Q: What does DFT-LDA give for ordered Mg0.8Zn0.2In (space group P4/mmm, #123)?
A: The average DOS within approximately ±0.2 eV of the Fermi level is 0.368 states/eV per atom.

Q: What does DFT (r2SCAN) give for a thin film exposing the (11-20) face of CTa2 (about 8 Å thick, with Cr for the outermost Ta)?
A: The average DOS within approximately ±0.2 eV of the Fermi level is 0.685 states/eV per atom, the spin polarization near the Fermi level is -14.98 % and the highest spin moment of any atom is 2.545 μ_B.

Q: What does r2SCAN+SOC give for the (110) surface of Nb-Pt compound NbPt2 (space group Immm, #71) (11.4 Å film)?
A: The average DOS within approximately ±0.2 eV of the Fermi level is 0.654 states/eV per atom.

Task: estimate the HSE06+D3(BJ) result for 2H-NbTe2.
Answer: average DOS within approximately ±0.2 eV of the Fermi level 0.756 states/eV per atom

Q: What does DFT (r2SCAN) give for the (010) surface of Pd-Au-Zn compound Pd5Au2Zn2 (space group C2/m, #12) (6.0 Å film)?
A: The average DOS within approximately ±0.2 eV of the Fermi level is 0.493 states/eV per atom.

Q: What does DFT (PBEsol) give for the (100) surface of gold silver antimonide Au4Ag7Sb (space group C2/m, #12) (13.0 Å film)?
A: The average DOS within approximately ±0.2 eV of the Fermi level is 0.275 states/eV per atom.

Task: estimate the rVV10 result for a 2D form of Sn2NbS4Se2 (space group C2/m, #12) (2 layers).
Answer: average DOS within approximately ±0.2 eV of the Fermi level 0.241 states/eV per atom

Q: What does DFT-LDA give for the (100) surface of Ta-W-Mo compound Ta4W4Mo3 (space group C2/m, #12) (14.3 Å film)?
A: The average DOS within approximately ±0.2 eV of the Fermi level is 0.698 states/eV per atom.